Computed values

Zr3TaC2N2 [R-3m], (11-20) surface, 4.8 Å film by hybrid DFT (HSE06) (remark: doubtful: it includes the strain energy of another functional's geometry) => E_surf 3.37 J m-2
VMoO5 [P4/n], Sb substituting for Mo, 1 in 4 by DFT-PBEsol => near-Fermi-level density of states (DOS, window half-width ≈ 0.4 eV) 0.195 states/eV per atom, spin polarization near the Fermi level 47.83 %, net spin magnetization integrated over the cell 2.995 μ_B, maximum local spin moment 0.452 μ_B
Cs2UI6 [Fm-3m] by DFT-PBEsol => atomic volume 45.0 Å3/atom
CaTiO3 [Imma] by PBE0 => theoretical width of the largest electronic gap close to E_F 4.508 eV, theoretical gap between the highest occupied and lowest unoccupied levels 4.508 eV [experimental value: CaTiO3 (Pnma): band gap 3.5 eV (powder)]